Calculations on the C–F complex (C_{Si}–F_{O}) in alpha-quartz silicon dioxide (P3_221, #154) (charge 0, spin 1/2, about C1 symmetry, nucleus: O with 1 C at 1.36 Å and 1 Si at 1.64 Å, 1.36 Å from the atom with the most spin) with HSE06 hybrid DFT yield a p-orbital spin population in the atom's PAW sphere of 0.064 electrons.

With HSE06 hybrid DFT, we obtain for the N–N complex (N_{i}–N_{i}) in baddeleyite-type hafnia (charge +1, spin 1/2, about C1 symmetry, nucleus: O with 1 N at 1.38 Å and 3 Hf at 2.12 to 2.52 Å, 1.38 Å from the atom with the most spin) (remark: this charge is never the stable one) a p-orbital spin population in the atom's PAW sphere of 0.088 electrons.